DFT results

## Li₅Fe₃Ti₂O₁₀ (space group P1̄)
r2SCAN+U results
energy above competing phases: 38 meV/atom

## TaMo₈ (space group I4/mmm)
DFT-r2SCAN results
density: 11.02 g/cm³
energy above competing phases: 3 meV/atom
cohesive energy: 5.95 eV/atom
states at Fermi level: 0.44 per eV per atom

## Sc₅Te (space group P4/mmm)
DFT-r2SCAN results
formation energy: -0.38 eV/atom

## BaCaBi₃ (space group Imm2), elements: metals
r2SCAN+rVV10 results
energy of the cheapest swap of two unlike atoms: -0.09 eV

## Sb₂O₂(SeO₄) (space group C2/c)
DFT-HSE06 results
theoretical band gap: 3.92 eV

## Zr2RhCu (space group Fm-3m)
DFT-r2SCAN results
density: 8.26 g/cm³
energy above competing phases: 84 meV/atom
cohesive energy: 5.63 eV/atom
states at Fermi level: 0.87 per eV per atom

## MgHg₂Te₃ (space group Cc), temperature: 300, doping: 20
r2SCAN's bands with HSE06's correction to the gap (with spin-orbit coupling) results
theoretical band gap with spin-orbit coupling, negative for an overlap: 0.81 eV

## ScB₄(001) slab (space group P4/mbm)
DFT-r2SCAN results
surface energy: 2.03 J/m2

## CaGd₂Te₄ (space group P2/m)
DFT-HSE06 results
theoretical least direct gap: 1.29 eV

## Tl₂Cd₅Se₈ (space group I4̄m2)
G0W0 from r2SCAN (with r2SCAN's spin-orbit coupling added) results
theoretical least direct gap by G0W0 with spin-orbit coupling: 1.14 eV
theoretical excess of the least direct gap over the band gap by G0W0 with spin-orbit coupling: 0.00 eV

## Sr₃Ga₂N₄ (space group Pnna)
DFT-HSE06 results
theoretical least direct gap: 2.82 eV

## Pd₆AgHg₅ (space group P2/m)
DFT-r2SCAN results
volume: 17.2 Å³/atom